Calculated properties

Crystal	Space group	System	Functional	Result
C2Si3	Cm	-	PBEsol	volume 11.7 Å³ per atom
Ca2HfSnO6	C2/m	same cell size and shape as Sr2HfSnO6	PBEsol0	calculated smallest direct gap 6.060 eV